formula; symmetry; method; result
ZrNi2Pt; No. 119; r²SCAN; "mean Bader charge (Zr) 1.71 e; mean Bader charge (Ni) -0.25 e; mean Bader charge (Pt) -1.20 e"
Pd7Cu4Zn; No. 164; r²SCAN; "field gradient Vzz (Zn) -1.47 ×10²¹ V/m²; field gradient's asymmetry (Zn) 0.00; quadrupole coupling size (Zn) 4.34 MHz; highest NQR line (Zn) 1.30 MHz"
CsInAl2Cl8; No. 148; r2SCAN+rVV10; distance to the next valence band 1.16 eV
La2Au3Al; Fmmm; r²SCAN; volume 24.1 Å³ per atom